Simulation summary

With optB88-vdW//rev-vdW-DF2, we obtain for the reaction CH2C* → CH2* + C* on Si/Ti-terminated Ti5Si3(0001) (remark: not checked against measurements; the program warned about an electronic state; an adsorbed atom has sunk below the surface) a reaction energy (each species adsorbed separately) of -2.59 eV.
With r2SCAN+rVV10//rev-vdW-DF2, we obtain for the reaction SiH4* → SiH3* + H* on Si-terminated tetragonal MoSi2(112) precovered with 2.4 (CH3)3CN per nm² (cell cross-section 1.65 nm^2) (remark: not checked against measurements) a reaction energy (each species adsorbed separately) of -1.00 eV.
Calculations on the reaction HCOOH* → CHOH* + O* on Rh(211) precovered with 9.4 CO per nm² (1.07 nm² cell) with optB88-vdW//rev-vdW-DF2 (remark: not checked against measurements) yield a reaction energy (each species adsorbed separately) of 1.15 eV.
With r2SCAN+rVV10//rev-vdW-DF2, we obtain for the reaction SiClI3* → SiClI2* + I* on Co/Si-terminated CoSi2(110) (remark: not checked against measurements) a reaction energy (each species adsorbed separately) of -1.71 eV.
With rev-vdW-DF2, we obtain for the reaction AlH(CH3)2* → AlH(CH3)* + CH3* on Al-terminated γ-TiAl(110) precovered with 17.5 F per nm² (cell cross-section 1.37 nm^2) (remark: this method puts whole depositions too far uphill; the surface itself rearranges; an adsorbed state may be short-lived; it may split as it lands; the layer rearranges into a lower form than its reference; the layer has a lower arrangement that the search missed; the search may have missed a lower arrangement of the layer; may include a further rebuilding of the surface) a reaction energy (each species adsorbed separately) of -0.56 eV.
Calculations on the splitting of surface-bound SiCl2OCH(CH3)2 into surface-bound SiClOCH(CH3)2 and one chlorine adatom on the silicon/titanium-terminated (131) face of C54 TiSi2 (a-axis shortest, c-axis longest) with r2SCAN+rVV10//rev-vdW-DF2 (remark: not checked against measurements) yield a reaction energy (each species adsorbed separately) of -1.06 eV.
Calculations on the reaction cyclo[C(CH3)(Si)CHCHCHCH]* → (MeCp)* + Si* on Si-terminated HfSi(210) (axes b < c < a) with rev-vdW-DF2 (remark: not checked against measurements) yield a reaction energy (each species adsorbed separately) of -0.95 eV.
With r2SCAN+rVV10//rev-vdW-DF2, we obtain for Mo(CO)6* → Mo(CO)5* + CO* on Si-terminated Mo5Si3(110) (remark: this method puts whole depositions too far uphill; a ligand is bound by another atom than usual) a reaction energy (each species adsorbed separately) of -2.53 eV.
With rev-vdW-DF2//r2SCAN+rVV10, we obtain for the etch step F(g) → F (on the site's own Si), with none of the surface's bonds parted (the first reaction of F• near the Si-Si back bond of (*Si)3SiBr) on Si(111) with one Br on each top Si atom (1.15 nm^2 surface supercell) (remark: not checked against measurements; its electronic state is in doubt) a reaction energy (from the separated reactants to the product) of -2.98 eV.
Calculations on NiCl2(ad) + Al(CH3CH(CH2)CH3)3(ad) → NiCl(ad) + Al(CH3CH(CH2)CH3)3Cl(ad) on Ni2Al3(10-11) (Al-terminated) with r2SCAN+rVV10//rev-vdW-DF2 (remark: this method puts whole depositions too far uphill) yield a reaction energy (each species adsorbed separately) of 0.06 eV.
Calculations on the reaction CHCCHCHO* → CHCHCCH* + O* on Pt(111) with rev-vdW-DF2 (remark: not checked against measurements) yield a reaction energy (each species adsorbed separately) of 0.45 eV.
Calculations on the reaction SiIOC(CH3)(CHC(CH3)(O))* → acac* + SiI* on Ni/Si-terminated NiSi(010) (axes b < a < c) (acac: acetylacetonate) with r2SCAN+rVV10//rev-vdW-DF2 (remark: not checked against measurements) yield a reaction energy (each species adsorbed separately) of -0.37 eV.